Simulation summary

At the r2SCAN on r2SCAN+rVV10 geometries level, an O atom (in C2H5OSi; bonded to C and Si) of the adsorbed product of the step O-H* + (O)2Si(OEt)2* → (O)3Si(OEt)* + EtOH (earlier: Si(OEt)4 binds at O-H and loses OEt as EtOH, then the grafted group loses OEt as EtOH to another O-H) on am-SiO2 with a surface OH concentration of 4.1 per nm² (θ = 0.69 nm⁻²) (remark: one small patch, and a learned potential made the glass; the surface is metastable, as it has a lower form; the product may have lower forms) shows an O Bader charge (ground state) of -1.40 e, a net Bader charge of the core-ionized oxygen atom, core-hole charge included of -0.78 e and a gain in QTAIM electron population of the adsorbate due to the core hole (exaggerates the charge transfer) of 0.16.

At the r2SCAN on r2SCAN+rVV10 geometries level, a surface O atom (bonded to H and 2 Hf; donating an H bond to Br; 0.2 Å below the adsorbate-free surface's top heavy atom) beside reacted HBr (split into Br (on Hf) and H (on O)) on hydroxylated monoclinic HfO2 (001) facet with 7.6 μ-OH groups per nm² (θ = 0.95 nm⁻²) (remark: other products may be lower) shows an O Bader charge (ground state) of -1.39 e and a net Bader charge of the core-ionized oxygen atom, core-hole charge included of -0.86 e.

At the r2SCAN meta-GGA level, a Ca_Al-Zr_Al pair in alpha-Al2O3 (No. 167) (charge state 0) shows an average partial charge from Bader analysis of 3 oxygen atoms 1.6 Å away from the defect center of -1.54 e, an average partial charge from Bader analysis of 3 oxygen atoms 2.8 Å away from the defect center of -1.62 e, an average partial charge from Bader analysis of 2 aluminum atoms 2.9 Å away from the defect center of 2.51 e, an average partial charge from Bader analysis of 3 oxygen atoms 3.0 Å away from the defect center of -1.56 e, an average partial charge from Bader analysis of 3 aluminum atoms 3.0 Å away from the defect center of 2.51 e and an average partial charge from Bader analysis of 2 oxygen atoms 4.6 Å away from the defect center of -1.67 e.

At the r2SCAN meta-GGA level, an Y_Hf-H_i pair in HfZrO4 (No. 7) (polar orthorhombic phase, alternating Hf/Zr (001) layers, charge state -2) shows a q_Bader(O) for one atom 2.8 Å from the defect center of -1.36 e, a q_Bader(O) for one atom 3.1 Å from the defect center of -1.34 e, an average partial charge from Bader analysis of 2 oxygen atoms 3.2 Å away from the defect center of -1.34 e, a q_Bader(O) for one atom 3.3 Å from the defect center of -1.35 e, an average partial charge from Bader analysis of 3 oxygen atoms 3.4 Å away from the defect center of -1.35 e and a q_Bader(O) for one atom 4.2 Å from the defect center of -1.30 e.

According to r2SCAN meta-GGA, Ge on La's site next to interstitial O in hexagonal La2O3 (P-3m1) (charge -1, on the O site with 4 La at 2.37 to 2.45 Å, atom: O with 1 Ge at 1.80 Å and 3 La at 2.55 to 2.67 Å, 1.8 Å from the defect) has a net Bader charge on O in the ground state of -1.37 e and a change in O Bader charge relative to the perfect crystal of 0.00 e.